DFT results

Formula, Space group, Functional, Remark, Formation enthalpy [eV atom⁻¹]
rhombohedral GaTi6N, "R-3, rhombohedral", rSCAN, doubtful: it includes the strain energy of another functional's geometry, -0.69